{"formula": "pristine AlN (10-10) facet", "case": "Cl atom (bonded to Si, and to Al of the surface; one of 2 alike) of intact adsorbed Si2Cl6, surface concentration Γ = 1.08 nm⁻²", "xc": "r2SCAN+rVV10", "remark": "at best metastable, as a reacted form is lower", "bond length Cl-Si [Å]": 2.08, "bond length Cl-Al (to the surface) [Å]": 2.58, "height above the adsorbate-free surface's top heavy atom [Å]": 2.3}
{"formula": "4H-SiC", "case": "Sc(Si)-Cl(C), 4H, q = -1, C1 defect symmetry", "xc": "RPBE at r2SCAN's lattice", "bond length Cl-Si (the shortest at the defect) [Å]": 2.194}